compound & space group & theory & result \\
\hline
KPaS2 & R-3m & r2SCAN+rVV10 & volume 26 Å³ per atom \\
BaMnSn$_{2}$Br$_{8}$ & P$\bar{1}$, No. 2 & r2SCAN+U+rVV10 & hole density of states mass 4.7 m_e; effective density of valence states at 300 K 2.5e+20 per cm³; distance to the next valence band of its spin 0.03 eV \\